With r2SCAN+rVV10, we obtain for Pnma ZrGe(001) on I4/mmm Gd2BiO2(101) an ideal work of separation of 1.74 J m⁻², a minimum atom–atom distance between film and substrate of 2.14 Å and a contact potential difference Φ(ZrGe) − Φ(Gd2BiO2) of 0.214 eV.
With r2SCAN+rVV10 with HSE06 band edges, we obtain for Fm-3m Ag(110) on Pnma YScO3(001) (remark: this method failed a lab check: a barrier's change between two metals on one substrate) an Ec − EF at the interface of 3.74 eV and an EF − Ev at the interface of 2.56 eV.
With r2SCAN+rVV10, we obtain for the Pt (111)–LaGaO3 (010) interface an interface spacing of 1.89 Å.
With r2SCAN with HSE06 band edges, we obtain for Pt on AlP(001) (remark: this method failed a lab check: a barrier's change between two contacts on one III–V crystal; this method failed a lab check: a barrier's change between two nitrides or other such compounds on Si or Ge) an Ec − EF at the interface of 0.960 eV and an EF − Ev at the interface of 1.30 eV.
With r2SCAN+rVV10 with HSE06 band edges, we obtain for R-3m NaHoS2(10-14) on Fm-3m BaO(100) (remark: 4f levels left out) a VBO (NaHoS2 relative to BaO) of 1.29 eV and a CBO (NaHoS2 relative to BaO) of 1.17 eV.
With r2SCAN+rVV10 with HSE06 band edges, we obtain for a RbLaO2 (10-14) (R-3m)/SrTiO3 (100) (Pm-3m) stack a VBO (RbLaO2 relative to SrTiO3) of -0.451 eV and a CBO (RbLaO2 relative to SrTiO3) of 0.959 eV.
With r2SCAN+rVV10, we obtain for Sn(100) on LaOBr(001) (matlockite structure) an interface spacing of 3.50 Å.
Calculations on Sm (0001) (P63/mmc) on a Cr (111) (Im-3m) substrate with r2SCAN+rVV10 yield an ideal work of separation of 3.26 J m⁻², a minimum atom–atom distance between film and substrate of 2.65 Å and a contact potential difference Φ(Sm) − Φ(Cr) of -0.383 eV.
Calculations on TiSi/Si (111) with r2SCAN with HSE06 band edges yield an Ec − EF at the interface of 0.440 eV and an EF − Ev at the interface of 0.679 eV.
With r2SCAN+rVV10 with HSE06 band edges, we obtain for a SrSe (100) (Fm-3m)/SiO2 (001) (I-42d) stack a VBO (SrSe relative to SiO2) of 3.95 eV and a CBO (SrSe relative to SiO2) of -0.938 eV.
With r2SCAN+rVV10 with HSE06 band edges, we obtain for the Cu (001)–quartz-type SiO2 (0001) interface an Ec − EF at the interface of 2.25 eV. Measurements on Cu on SiO2 (amorphous) find a Schottky barrier for electrons of 3.8 eV (film, relative to Al barrier taken as 3.2 eV, MOS C-V flatband voltage).
With r2SCAN+rVV10, we obtain for the 2D heterostructure BiI3/WSe2 an Eb of 12.2 meV Å⁻², an interlayer separation of 3.66 Å and an interface dipole of -0.0240 eV.